First-principles data

We ran r2SCAN on the 197Au Mössbauer spectrum of Hf-Au-In compound Hf4AuIn [P4/mmm] and found that its quadrupole splitting (Au) is -2.25 mm/s, its field gradient Vzz (Au) is -21.2 ×10²¹ V/m² and its field gradient's asymmetry (Au) is 0.00.